Simulation summary

rev-vdW-DF2 predicts that rhombohedral nickel tin iodide (NiSnI6) in R3, No. 146 has a volume of 35.3 A^3/atom.

DFT (r2SCAN) predicts that monoclinic In6AlPAs6 in Cm, No. 8 has a minimum first-shell distance around As of 2.466 Å and a longest center-to-vertex distance in the As coordination polyhedron of 2.651 Å.

DFT (PBE) gives rhombohedral Li2TaPO6 in R3, No. 146 an electron effective mass m* of 1.20 m_e.

DFT (LDA) gives hexagonal PtSTe in P-6m2, No. 187 a density of electronic states g(E) within roughly 0.2 eV on either side of the Fermi level of 0.596 states/eV per atom.

DFT (PBEsol) predicts that orthorhombic hafnium molybdenum niobium nitride (HfMoNbN3) in Imm2, No. 44 (at a pressure of 16 GPa) has a lattice parameter a of 3.024 Å, a unit-cell parameter b of 4.310 Å, a lattice constant c of 9.369 Å, a calculated density of 11.13 g/cm³ and an average distance from each atom to its closest neighbor of 2.122 Å.

DFT (PBEsol) gives Li8WO6 in R-3 (+1.5% biaxial strain in the (0001) plane) a total energy per atom referenced to zero strain of 2.214 meV atom⁻¹ and an average in-plane stress (tensile positive) of 2.985 GPa.

MACE-MPA-0+D3(BJ) (machine-learned potential) gives hexagonal Na2MgSn intermetallic in P6_3/mmc, No. 194 (+2% [0001] uniaxial strain, lateral dimensions fixed) a total energy per atom referenced to zero strain of 1.467 meV atom⁻¹ and a σ (uniaxial, tension positive) of 0.877 GPa.

DFT (r2SCAN) gives tetragonal thorium germanide (Th3Ge2) in P4/mbm, No. 127 (biaxial ε∥ = -2.25%, (001) plane) a frequency of the lowest Γ-point optical mode (negative values denote imaginary frequencies) of 62.11 cm⁻¹.